First-principles data

| crystal | symmetry | theory | result |
|---|---|---|---|
| Lu5Ge3 | P63/mcm, hexagonal | r2SCAN | minimum Lu–Ge interatomic distance 2.83 Å |
| Ba6Bi6O17 | Immm, orthorhombic | r2SCAN | minimum Bi–O interatomic distance 2.14 Å; minimum Ba–O interatomic distance 2.77 Å |
| FrTl3Br8 | P-3m1 | r2SCAN+rVV10 | minimum Tl–Br interatomic distance 2.57 Å; minimum Fr–Br interatomic distance 3.72 Å |
| TiNi | P31m | r2SCAN | minimum Ti–Ni interatomic distance 2.43 Å |